## unpassivated MgO(100) surface, etch step SOCl2(g) → Cl (on 1 Mg) + SOCl (on 2 Mg and 1 O) (SOCl2 breaking its S-Cl bond), in-plane cell area of 1.41 nm²
HSE06-D3(BJ)//r2SCAN+rVV10 results
theoretical electronic band gap of the thin slab prior to the step, with surface states included: 4.87 eV
position of the slab's highest filled level prior to reaction, with the vacuum level set to zero: -6.11 eV
lowest unoccupied orbital energy of the initial slab on the absolute vacuum scale: -1.24 eV
theoretical energy gap E_g of the thin slab with its surface states at the transition state: 2.77 eV
theoretical electronic band gap of the product-adsorbed thin slab, with surface states included: 3.39 eV

## bare (111) facet of CuO, ligand transfer O* + NbF5 → O-NbF4* + F*, which hands F to a top Cu atom (originally bonded to 3 O), cell area 1.39 nm²
r2SCAN+rVV10 results
remark: r2SCAN+rVV10 distorts this crystal's cell
Bader charge of the reacting Cu atom in the activated complex: 1.12 e
Bader charge of the reacting O atom in the activated complex: -1.15 e
Bader charge of the reacting Nb atom in the activated complex: 3.03 e
Bader charge of the reacting F atom in the activated complex: -0.72 e